ilmenite-type CuVO3 [R-3, rhombohedral], wavelength: 589 by HSE06 with independent particles, at long wavelengths → long-wavelength refractive index (HSE06-IPA) 3.32, static birefringence Δn (HSE06, IPA) 0.275
trigonal Ge3TeSe2 [P3m1, trigonal], wavelength: 589 by HSE06 with independent particles, at long wavelengths → long-wavelength refractive index (HSE06-IPA) 4.64, static birefringence Δn (HSE06, IPA) 0.367